Hf2TiN3 (P-3m1)
functional: r2SCAN meta-GGA
DOS within ~0.2 eV of EF: 0.337 states/eV per atom

NaTl-type lithium aluminide
functional: DFT (PBEsol)
DOS within ~0.2 eV of EF: 0.178 states/eV per atom
average electron speed at the Fermi level: 5.497 10⁵ m/s
direction-averaged Drude plasma frequency: 3.025 eV
orientation-averaged ρλ product: 30.90 10⁻¹⁶ Ω m²